* LiC5H3O4N2·H2O (P1, triclinic): r2SCAN and r2SCAN+rVV10 (remark: signs depend on the cell's orientation) optical-phonon contribution to the Pockels tensor element r22 0.38 pm/V, optical-phonon contribution to the Pockels tensor element r13 -0.72 pm/V, optical-phonon contribution to the Pockels tensor element r31 0.66 pm/V, optical-phonon contribution to the Pockels tensor element r33 -0.34 pm/V, optical-phonon contribution to the Pockels tensor element r23 -0.40 pm/V, optical-phonon contribution to the Pockels tensor element r21 0.39 pm/V
* Ga2Bi2BaO7 (C2, monoclinic): r²SCAN (remark: signs depend on the cell's orientation) optical-phonon contribution to the Pockels tensor element r22 2.26 pm/V, optical-phonon contribution to the Pockels tensor element r41 1.21 pm/V, optical-phonon contribution to the Pockels tensor element r43 1.01 pm/V, optical-phonon contribution to the Pockels tensor element r52 1.04 pm/V, optical-phonon contribution to the Pockels tensor element r32 0.57 pm/V, optical-phonon contribution to the Pockels tensor element r12 0.25 pm/V
* HfCaO3 (P4mm, tetragonal): r²SCAN (remark: signs depend on the cell's orientation) optical-phonon contribution to the Pockels tensor element r51 -15.7 pm/V, optical-phonon contribution to the Pockels tensor element r33 -4.47 pm/V, optical-phonon contribution to the Pockels tensor element r13 -3.01 pm/V
* CoLaTeO6 (P312, trigonal): r2SCAN and r2SCAN+U (remark: signs depend on the cell's orientation) optical-phonon contribution to the Pockels tensor element r22 -0.10 pm/V, optical-phonon contribution to the Pockels tensor element r41 -0.28 pm/V